Within r2SCAN+rVV10//rev-vdW-DF2, the reaction CH3CH* → CH3* + CH* on Si/Ti-terminated C54-TiSi2(131) (axes a < b < c) (remark: not checked against measurements) is found to have a ΔE of reaction with adsorbates at infinite separation of 0.00 eV.

Within rev-vdW-DF2, substitutional Sc at the Ni site 1.7 Å below the Ni/Si-terminated NiSi(111) surface (lattice parameters b < a < c, Sc moves off the lattice site on relaxation) (remark: this method missed its lab check on pure metals; a host atom moved far off its site; metastable, as a structure with a displaced host atom lies lower; reference state: metastable, as a structure with a displaced host atom lies lower) is found to have an impurity segregation energy, E(this site) − E(same site type 4.0 Å deep) of -1.25 eV.

the gas-phase reaction Zn(C5Me5)2 → Zn(C5Me5) + C5Me5 was studied in a collision-limit estimate on ωB97M-V//PBE0-D3(BJ) (remark: not checked against measurements), where its log10 of an upper bound on the high-pressure rate constant in s⁻¹ at 200 °C equals -6.3, its log10 of an upper bound on the high-pressure rate constant in s⁻¹ at 300 °C equals -1.8 and its log10 of an upper bound on the high-pressure rate constant in s⁻¹ at 400 °C equals 1.4.

Within r2SCAN, a Zn atom (with a share of the trapped electrons; neighbours O at 2.03, 2.09 and 2.11 Å; nearest metal Zn at 2.42 Å; 4.84 Å from the defect) at an O vacancy holding one H (charge -1; as H on metal; the missing O was bonded to 3 In and 2 Zn; nearest metals In at 1.8 Å, Zn at 2.1 Å, In at 2.3 Å, In at 2.8 Å and Zn at 2.9 Å) in amorphous InZnO_x (In/Zn = 1/2) (remark: not checked against measurements; a learned potential made the glass; it may ionize in a larger cell; metals trap two of the electrons, and in HSE06 such forms are almost never as stable as charge +1; without the cell's charged background, about 0.2 eV higher per unit of positive charge; with the core hole its sign may differ) is found to have an initial-state Zn 1s core-level shift (CLS) from the mean Zn binding energy in the defect-free film of 0.79 eV and an initial-state Zn 1s core-level binding energy shift relative to the same atom in the defect-free structure of 0.36 eV.

The etch step (*Si)2(*SiH)Si(NH2) + HBr(g) → (*Si)2(*SiH)SiBr + NH3(g) (HBr replacing NH2) on Si(100)-(2×1), with one NH2 and one H on each dimer, and every NH2 on the same side of the row (1.18 nm² cell) was studied in rev-vdW-DF2//r2SCAN+rVV10 (remark: not checked against measurements), where its overall reaction energy (isolated reactants to isolated products) equals -0.80 eV, its reaction energy from separated reactants to adsorbed products equals -1.03 eV and its desorption energy of the gas-phase product equals 0.23 eV.

Within r2SCAN ΔSCF on HSE06 geometries, an O atom (bonded to 3 Al at 1.76 to 1.95 Å; 3.8 Å from the defect's centre; 5.6 Å into the amorphous Al2O3 from the interface) at interstitial H (charge +1; 4.9 Å into the amorphous Al2O3 from the interface) in a stack of bilayer of a-HfO₂ on top of a-Al₂O₃ (remark: atoms' shifts narrowly missed their lab check; one small model of the interface) is found to have an O 1s chemical shift relative to the same atom in the absence of the defect of 1.47 eV.

Within PBE0-D3(BJ)//ωB97X-D3(BJ), the gas-phase oxidative addition Cu(hfac) + CH3CH2I → Cu(C2H5)(hfac)I (hfac: hexafluoroacetylacetonate) (remark: the same calculation in ωB97M-V missed its lab check on transition metals' reaction enthalpies; a species has a lower, rearranged form) is found to have an enthalpy change from reactants to products at 298 K of -60.4 kJ/mol.

B on Ga's site next to O on As's site in zinc-blende GaAs in F-43m (charge 0, spin 1/2, about C3v symmetry, nucleus: B with 3 As at 2.06 Å, part of the defect and with the most spin) was studied in r2SCAN on HSE06 geometries (remark: this charge is never the stable one; in a test radical the isotropic part was over 25% off the all-electron value), where its isotropic component of the boron-11 hyperfine interaction equals 162 MHz and its dipolar hyperfine coupling T of ¹¹B (A∥ = a_iso + 2T) equals 32.4 MHz.

The Y-Y pair (Y_Al–Y_Al) in corundum (alumina) (charge -1, spin 1/2, about C1 symmetry, nucleus: Al with 6 O at 1.79 to 2.05 Å, 4.91 Å from the atom with the most spin) was studied in HSE06 (remark: the isotropic part lacks core polarization), where its ²⁷Al isotropic hyperfine coupling constant equals 47.8 MHz and its ²⁷Al dipolar hyperfine coupling b (A∥ = a_iso + 2b) equals 1.93 MHz.

Within HSE06-D3(BJ)//r2SCAN+rVV10 with a CCSD(T) cluster correction, the etch step (*O)2SiF2 + H(g) → (*O)SiHF2 + *O• (H• breaking the Si-O back bond, from the Si side; once the site has reacted with 1 HF) on a-SiO₂ (4.1 OH/nm²) (initial bond lengths of one Si at the site: Si–F 1.57, 1.58 Å and Si–O 1.60, 1.61 Å, 1.61 Å bond cleaved, 1.45 nm² cell) (remark: this method missed its lab check on barriers; a lower path may exist; one patch of a glass that a learned potential made; one site of one small amorphous model; semilocal DFT tends to lower or remove radicals' barriers; the saddle may be that of another motion; the surface is metastable, as it has a lower form) is found to have a forward barrier from the adsorbed state of 2.97 eV, a transition-state energy relative to the separated reactants of 2.94 eV, a reverse barrier height of 0.98 eV and an overall Ea (max. rise from any state to a later state) of 2.97 eV.

A random distribution of Zr on the Si sublattice of tetragonal dizirconium silicide in I4/mcm (6.2 defects per 100 lattice sites, i.e. 19% of the Si sublattice, static lattice, directionally averaged) was studied in LDA + Kubo-Greenwood on PBEsol geometries, where its ρ0 equals 173 uOhm cm and its residual resistivity per unit defect concentration equals 28 μΩ cm per % of sites.

Within HSE06 on r2SCAN geometries, an O atom (bonded to 3 In; to 3 In and 1 Ga without the defect; 2.96 Å from the defect) at an O vacancy holding one H (charge -1; as H on metal; the missing O was bonded to 4 In; nearest metals In at 2.0 Å, In at 2.1 Å, In at 2.3 Å, In at 2.4 Å and In at 3.8 Å) in amorphous InGaO_x (In/Ga = 1/1) (remark: such values missed their lab check; a learned potential made the glass; it may ionize in a larger cell; metals trap two of the electrons, and in HSE06 such forms are almost never as stable as charge +1) is found to have a ¹⁷O quadrupole coupling constant (C_Q) of 2.18 MHz.

Within r2SCAN, an H atom (neighbours Ga at 1.64 Å (which has 3 O), Zn at 2.11 Å (3 O); nearest O at 2.62 and 2.77 Å) at an O vacancy holding one H (charge +1; as H on metal; the missing O was bonded to 1 Ga and 3 Zn; nearest metals Ga at 1.8 Å, Zn at 2.0 Å, Zn at 2.3 Å, Zn at 2.8 Å and Ga at 3.4 Å) in amorphous oxide with a metal composition of In:Ga:Zn = 1:3:6 (remark: such values missed their lab check, which had only other elements; a learned potential made the glass) is found to have a ²H quadrupolar coupling constant (C_Q) of 0.067 MHz and a η (EFG) of 0.04.

The vacancy-Be pair (V_N–Be_Al) in wurtzite aluminum nitride (charge +1, spin 1/2, about Cs symmetry, nucleus: Be with 3 N at 1.70 Å, part of the defect, 3.61 Å from the atom with the most spin) was studied in HSE06, where its principal hyperfine value of Be-9, smallest in magnitude equals -0.39 MHz, its middle in absolute value of the three ⁹Be principal hyperfine couplings equals 0.94 MHz and its principal hyperfine value of Be-9, largest in magnitude equals 0.97 MHz.

Within PBEsol on r2SCAN+rVV10 geometries, a ferroelectric o-phase (Pca21) Hf₀.₅Zr₀.₅O₂ (001) layer between two grounded Ti-terminated TiN (111) contacts (8 cation planes thick, ordered alloy, rock-salt TiN strained to fit the film, abrupt single-domain model, polarization counted from cubic fluorite, with W in place of all the outermost cations and 1 O added for each outermost cation at its top interface, polarized away from the top interface) (remark: not checked against measurements; the film became distorted at an interface; the reference film became distorted at an interface) is found to have a top-interface n-type SBH change from its stoichiometric value of 1.16 eV.

Within optB86b-vdW on r2SCAN geometries, Ni diffusing interstitially in hexagonal AlTi₂C in P6₃/mmc (remark: not checked against measurements) is found to have an Em in the (001) plane of 0.65 eV, an upper limit on the migration energy for diffusion in all three dimensions of 5.73 eV and a highest saddle-point energy along the Ni diffusion path relative to bulk Ni of 0.61 eV.

Within ωB97M-V/SMD//B3LYP-D4, the aqueous cleavage of the Mo-O bond of MoO2(OH)-OMoO2OH (a cluster model of MoO3) by OH⁻ (6 further explicit waters, etchant at 1 mol/L, hydrolysis) (remark: this method missed its lab check; the change with temperature is unreliable; the metal has fewer neighbors than in many solids, so may react far more easily than its film; the metal may hold too few waters; ωB97M-V's barriers on metals are below measured ones; forms with a further bridge, which can be much lower, were left out) is found to have a ΔG‡(80 °C, largest rise from reactants or any earlier minimum) of 42.5 kJ/mol and a log10 of the pseudo-first-order Eyring rate constant per bond in s⁻¹ at 80 °C and 1 mol/L etchant of 6.6.

A substitutional Bi impurity at the Mg site in magnesium aluminate spinel was studied in r2SCAN, where its on-site magnetic moment of Bi in the 0 charge state, integrated over the PAW sphere equals 0.52 μB.

Within HSE06, the N-Mg pair (N_B–Mg_B) in hexagonal boron nitride (at the measured lattice, charge 0, spin 1/2, about C1 symmetry, nucleus: N with 1 N at 1.41 Å and 2 B at 1.46 to 1.54 Å, 1.41 Å from the atom with the most spin) is found to have a ¹⁴N Fermi contact hyperfine constant of -0.37 MHz, a dipolar hyperfine coupling T of ¹⁴N (A∥ = A_iso + 2T) of 4.14 MHz, a ¹⁴N NQCC of 5.59 MHz, a quadrupole asymmetry parameter of 0.26, a spin density integrated over the atom's Voronoi cell of 0.063 electrons and a p-orbital spin population in the atom's PAW sphere of 0.033 electrons.

Within rev-vdW-DF2, the reaction NiCp(NO)* → Ni(cyclo[CCHCHCHCH])(NO)* + H* on Al/Ni-terminated NiAl(110) precovered with 3.0 (Cp) per nm² (slab area 1.64 × 10⁻¹⁴ cm² per cell) is found to have a carbon-hydrogen distance in the activated complex (bond being broken) of 1.72 Å, an abs(ν_imag) at the TS, rigid slab of 871 1/cm, a net Bader charge of the adsorbate at the transition state of -2.32 e and a ZPE(TS) − ZPE(reactant state) of -0.22 eV.

Within r2SCAN+rVV10, the reaction O-H* + Ti(OiPr)4 → O-Ti(OiPr)3* + iPrOH (first ligand exchange) on a-Ta₂O₅ with 4.7 OH/nm² (slab model with a 1.27 nm² lateral cell) (remark: this method missed its lab check on barriers; one patch of a glass that a learned potential made; the path ends above the lowest product, and the step's own rise may be far lower) is found to have an energetic span δE, max(Ej − Ei) with state j after state i, desorption included of 1.25 eV.

An O atom (bonded to 2 Ga and 1 Zn; 2.94 Å from the defect) at interstitial H (charge -1; as H on metal; nearest metals Ga at 1.6 Å, Zn at 2.1 Å, Ga at 2.9 Å, Zn at 3.0 Å and Zn at 3.3 Å) in amorphous GaZnO_x (Ga/Zn = 1/1) was studied in HSE06 on r2SCAN geometries (remark: such values missed their lab check; a learned potential made the glass; usually not the lowest form at this charge), where its ¹⁷O quadrupole coupling constant (C_Q) equals 5.93 MHz.

Cl-adsorbed Au(111) (θ = 13.7 Cl/nm², initially adsorbate-free surface) (periodic surface cell, 0.87 nm² in area) was studied in r2SCAN+rVV10 (remark: a rebuilt layer, which a real surface needn't reach; from a provisional projection), where its baseline mean ICOHP per surviving Au–Au back bond, prior to modification, surface Au that goes on to bond 1 added Cl equals -0.67 eV and its average back-bond ICOHP to Au after surface modification (unbroken bonds, surface Au with 1 added Cl) equals -0.68 eV.

Within LDA, Mn at the Σ11 (332)[1-10] symmetric tilt grain boundary in bcc Mo (substituting for Mo, 4.3 solute atoms per nm²) (remark: the functionals differ on the solute's moment) is found to have a Mn dopant magnetic moment of 0.00 μB.

diffusion of the pair of substitutional P and a vacancy on Ni sites along the coincidence interface of NiAl(110) with Si-terminated 3C-SiC(111) (surface cell ratio 10:14, misorientation 10.9°, ε1 = 1.4% and ε2 = -0.6% in SiC) was studied in RPBE (remark: the same calculation in r2SCAN missed its lab check; an idealized interface), where its activation energy for migration along [001] equals 2.79 eV.

CH₂CHCH₂-precovered Ir(111) (2.9 CH₂CHCH₂ per nm²) with adsorbed CH₂CH₂I (slab area 1.03 × 10⁻¹⁴ cm² per cell) was studied in optB88-vdW//rev-vdW-DF2 (remark: the same calculation in rev-vdW-DF2 missed its lab check on clean surfaces; the layer rearranges into a higher form than its reference, and a lower one may exist), where its E_form (ref. CH₄(g), HI(g), H₂(g)) equals 1.09 eV and its E_ads − E_ads(clean surface), positive if weaker equals 0.69 eV.

Within LAK on r2SCAN geometries, the F-43m ZnTe host with indium incorporated at 1.56% of the zinc lattice positions (2.8×10²⁰ cm⁻³) (periodic dopant array, charge state q = 0, cell fixed to the undoped r2SCAN+rVV10 lattice, no SOC) (remark: not checked against measurements; one dopant per cell can't show mixed charge states) is found to have a number of mobile carriers per dopant in the bands of the host of 0.00.

The O-P pair (Oᵢ–P_Si) in beta-silicon nitride (net magnetization 1 μB (q = -2), 0 μB (q = -3), metastable geometry for q = -3) was studied in r2SCAN (remark: one charge is never the lowest (negative U); this method missed its lab check), where its E(2-/3-) - E_VBM equals 4.01 eV and its E_CBM - E(2-/3-) equals 0.98 eV.

one Cl atom on free-standing monolayer h-BN with a Stone-Wales defect (the relaxed defect's two sides differ, and one is called the upper, where it lands from above) was studied in HSE06-D3(BJ) on r2SCAN+rVV10 geometries (remark: bonds of the sheet break open; new bonds form within the sheet; the atom heals the defect), where its net spin magnetic moment μs equals 1 μB and its theoretical Γ-point energy gap Eg in a supercell with 72 sheet atoms equals 1.71 eV.

Within optB88-vdW//rev-vdW-DF2, CH₃NCH₂* → CH₃N* + CH₂* on Co/Si-terminated CoSi₂(110) (remark: not checked against measurements) is found to have a ΔE of reaction with adsorbates at infinite separation of -0.73 eV.

a near-interface C dangling bond with three Si back-bonds at SiO₂ on both polar faces of 4H-SiC, in model 3 (0.7 Å into the 4H-SiC from interface 2, the C face, (000-1), of 4H-SiC against SiO2, total charge +1, reaction: C-H → bare C + H in a nearby bond) was studied in r2SCAN + harmonic transition-state theory (remark: one path at one site in one model; the bonds that change differ from those named; only H's modes are counted; no tunnelling; the same calculation in HSE06 missed its lab check), where its forward kinetic isotope effect, kH/kD, at 125 °C equals 3.4 and its forward kinetic isotope effect, kH/kD, at 400 °C equals 2.2.

an extra Ge atom in amorphous SiOCN with 11% H (mean over cells' lowest sites) was studied in r2SCAN+rVV10 on r2SCAN geometries (remark: not checked against measurements; the glass is a bond-switching model), where its E(2+/0) - E_VBM equals 1.18 eV.